crystal & case & theory & remark & result \\
\hline
reaction Ti(CH3)2Cp2(g) + 7/2 [AlI3]2(g) + 17/2 H2(g) → Al3Ti(s) + 2 AlCp(g) + 2 Al(CH3)I2(g) + 17 HI(g) & - & r2SCAN+rVV10//rev-vdW-DF2 & this method missed its lab check, putting depositions too far uphill & ΔE$_{el}$ for the reaction 22.17 eV; Gibbs reaction energy at 200 °C, all gases at 1 bar each 15.28 eV; Gibbs reaction energy at 300 °C, all gases at 1 bar each 14.01 eV; Gibbs reaction energy at 400 °C, all gases at 1 bar each 12.76 eV \\
scandium–manganese neutral-atom pair in isolation & unrestricted formalism, lowest electronic state obtained & scalar-relativistic r2SCAN & - & net number of unpaired electrons at 0.5 Å 2; net number of unpaired electrons at 0.6 Å 0.00; net number of unpaired electrons at 0.7 Å 0.00; net number of unpaired electrons at 0.8 Å 0.00; net number of unpaired electrons at 0.9 Å 0.00; net number of unpaired electrons at 1 Å 0.00 \\
MoSi$_{2}$ & (1 1 -1)-oriented surface, C11b structure, unreconstructed, vicinal to (110), third lowest-energy edge termination in PBEsol at midway chemical potentials, whose least coordinated atom is Mo with 5 neighbours, with 1 fewer Si atom per period than the crystal and its terraces would have & r2SCAN+rVV10 on rescaled PBEsol geometries & not checked against measurements; run without spin, though a magnetic state lies lower & electron work function 3.6 eV \\
OH-terminated amorphous InGaZnO$_{4}$ (6.9 OH nm⁻²) & Cl atom (bonded to Mo, and to Ga of the surface; accepting an H bond from O) of intact adsorbed MoO2Cl2, adsorption density 0.86 nm⁻² & HSE06 ΔSCF on r2SCAN+rVV10 geometries & not checked against measurements; one small patch, and a learned potential made the glass; the surface is metastable, as it has a lower form; partly dissociated, with a bond stretched by over 18%; at best metastable, as a reacted form is lower; a bond of the surface opens & Cl 2p3/2 binding energy minus that of Cl bonded to Mo in gaseous MoO$_{2}$Cl$_{2}$ -2.90 eV \\
gaseous IrH2(C2H4)(acac) & acac: acetylacetonate & ωB97X-D3(BJ) & - & electric dipole magnitude 2.76 D \\
reaction cyclo[C(CHC)CHCHCHCH]* → CHCHCHC(CH)CHC* on Ru(0001) precovered with 3.9 O per nm² & 1.02 nm² of surface per periodic cell & rev-vdW-DF2 & this method missed its lab check on clean surfaces' barriers & coverage-induced shift of the transition-state energy from its clean-surface value, both relative to the gas phase 0.85 eV \\
polar orthorhombic (Pca21) ZrO2 with Ba on 3.12% of the cation sites and compensating vacancies on 1.56% of the O sites & clamped to the polar phase's (111) plane at +2% biaxial strain, in its own lowest orientation, one quasi-random Zr31BaO63 cell & r2SCAN+rVV10 & - & mean q$_{B}$(Ba) 1.54 e; mean q$_{B}$(Zr) 2.69 e; mean q$_{B}$(O) -1.35 e \\
hydroxylated (111) face of MgO with chlorine in place of 6.6 of the original 13.1 bridge-bonded OH groups per square nanometer & simulation cell with a 0.92 nm² cross-section parallel to the surface & RPBE//r2SCAN+rVV10 & - & vacuum level shift relative to the unmodified surface, referenced to the electrostatic potential deep in the slab 3.53 eV \\